DFT results

| compound | symmetry | theory | VBM depth below vacuum (semi-local functional) [eV] | CBM depth below vacuum (semi-local functional) [eV] |
|---|---|---|---|---|
| (100)-oriented NbVO5 surface | P21/m | r²SCAN+rVV10 | 9.51 | 7.31 |
| (130)-oriented PbTiSnO6 surface | Pca21 | r²SCAN+rVV10 | 7.68 | 6.02 |
| (010)-oriented Zn4Ga7O4N7HF surface | Pmn21 | r²SCAN+rVV10 | 8.90 | 7.32 |
| (010)-oriented WMoO6 surface | Pmn21 | r²SCAN+rVV10 | 8.52 | 6.84 |